Calculated properties

Calculations on O interstitial near the o-Hf$_{0.5}$Zr$_{0.5}$O$_{2}$(100)/a-SiO$_{2}$ interface (5.6 Å into the orthorhombic Hf0.5Zr0.5O2 from interface 2, bonded to 2 Hf + 1 O at charge 0, bonded to 2 Hf + 1 Zr at charge -2) with HSE06 (remark: one site in one model) yield a net spin magnetic moment in charge state -1 of 1 μB, a shortest bond length of the O atom, to Hf, charge state -1 of 2.055 Å, an IAO charge of the O atom, charge state -1 of -0.62 e and a largest atomic Hirshfeld spin population, on O, charge state -1 of 0.47 μB.